Calculated properties

Crystal  Space group  Method  Result
anti-Th3P4-type La<sub>4</sub>Sb<sub>3</sub>  -  DFT (r2SCAN)  magnetization M 0.0 Bohr magnetons per atom
Tl<sub>2</sub>Mn<sub>3</sub>Se<sub>4</sub>  Ibam  DFT (r2SCAN)  highest magnetic moment on any atom 4.07 Bohr magnetons; magnetisation μ<sub>0M</sub> 0.00 T; energy of the lowest non-ferromagnetic order relative to the ferromagnetic state -284 meV per magnetic atom